Computed values

Compound; Symmetry; Case; Method; Remark; Highest zone-center phonon [cm-1]
CaF2-type nickel disilicide; -; uniaxial [110] strain of +2%; GFN1-xTB (tight binding); without LO-TO splitting; 226
CSi7; Amm2; -; r²SCAN; without LO-TO splitting; 630
Au5Ag; No. 123; lattice fixed to that of Au5Cu; PBEsol; without LO-TO splitting; 189
SrBi2O4; No. 12; +0.75% (100) biaxial strain; PET-OMAD-S+D3(BJ) (machine-learned potential); without LO-TO splitting; 651
Pb3MgSe4; No. 166; -; PET-MAD-S 1.6 (machine-learned potential); without LO-TO splitting; 242
chalcopyrite cadmium germanium phosphide; -; uniaxial [001] strain of -1.5%; PBEsol; without LO-TO splitting; 381
TiRhPdAg; Pmmm; on the lattice of ZrRhPdAg; HSE12; without LO-TO splitting; 209
RbLi2PBr6; No. 148; -; PBEsol; without LO-TO splitting; 349